DFT results

SevenNet-0 (machine-learned potential) gives ZrTa₅ (Cmmm) a lowest optical phonon at the zone centre (negative if imaginary) of 54.29 cm⁻¹.
PET-MAD-S 1.6 (machine-learned potential) gives Rb₂CdF₆ (Fm3̄m) a lowest optical phonon at the zone centre (negative if imaginary) of 77.65 cm⁻¹.
PBEsol0 gives rhombohedral BFO (R3c) (-3% (0001) biaxial strain) a net magnetic moment of 0.00 μB/atom. In experiments on BiFeO3 (perovskite), the saturation moment per atom is 0.01 μB (in a saturating field, 5 K, weak ferromagnetism of canted antiferromagnet, epitaxial film, SQUID magnetometry).
DFT-r2SCAN predicts that CdZn₂O₃ (Cmc2₁) has a formation energy of -1.47 eV/atom.